Calculated properties

r²SCAN predicts that orthorhombic GaInGe$_2$O$_7$ (Imma) (remark: doubtful: the cell and its end members may not have kept one structure) has a ΔE$_{mix}$ vs. Fd$\bar{3}$m In$_2$Ge$_2$O$_7$ and Fd$\bar{3}$m Ga$_2$Ge$_2$O$_7$ of -5.789 meV per atom. HSE06 predicts that rhombohedral GaIn$_3$Ge$_4$O$_{14}$ (R$\bar{3}$m) (remark: doubtful: the cell and its end members may not have kept one structure) has a ΔE$_{mix}$ vs. Fd$\bar{3}$m In$_2$Ge$_2$O$_7$ and Fd$\bar{3}$m Ga$_2$Ge$_2$O$_7$ of -5.839 meV per atom.